DFT results

With DFT-HSE06, we obtain for Co2Fe3Mn2Ni3 (No. 123) an electronic density of states near the Fermi level (within about 0.2 eV) of 0.368 states/eV per atom, a spin polarization around the Fermi energy of -45.07 % and a max. atomic spin moment ms of 3.679 μB. With rMS-RPBEl, we obtain for cubic perovskite BaNbO3 (-1% biaxial strain in the (110) plane) an electronic density of states near the Fermi level (within about 0.2 eV) of 0.251 states/eV per atom, a strain-induced change in total energy of 2.831 meV per atom and an average in-plane normal stress (+ tensile, − compressive) of -3.083 GPa.